Calculated properties

crystal, method, remark, "computed E_g,ins [eV]"
a-Ga₀.₅Ge₀.₅O₁.₅N₀.₁₇/4H-SiC gate stack, dielectric-dependent PBE0, a learned potential made the glass, 4.934